Computed values

Task: estimate the HSE result for a neutral Te vacancy (site 6 of 6) in Mg2CdZn3Te6 in P1 (24-atom cell).
Answer: calculated widest gap near the Fermi level 2.173 eV and calculated gap between filled and empty levels 2.173 eV

Q: What does r²SCAN give for a neutral F vacancy (Vac_F) in perovskite KVF3 (simulation box of 40 atoms) (remark: not the ground state)?
A: The mean outward shift of the defect site's first shell of neighbours is -0.104 Å and the largest shift of a host atom is 0.104 Å.

Q: What does HISS give for the (100) surface of HfWTi2O8 in Cmmm (9.9 Å film) (remark: doubtful: the cells may differ in a second way, such as a distortion that only some of them made, so their differences needn't come from the stated change)?
A: The density of states within about 0.2 eV of the Fermi level is 0.206 states/eV per atom.

Task: estimate the r²SCAN+SOC result for Ga13N2 in R-3m.
Answer: formation energy 0.03 eV per atom